Calculated properties

r2SCAN+D3(BJ) predicts that BiSbSeTe2 [P2/m] (+0.75% [010] uniaxial strain) has a lowest Γ-point phonon frequency excluding acoustic modes (imaginary reported as negative) of 39.93 cm^-1.
DFT-PBEsol predicts that ordered Ga0.25Al0.75Sb [Pm] has a transverse elastic wave velocity in the polycrystal of 2.512 km s⁻¹ and an elastic Debye temperature θD of 270.6 K.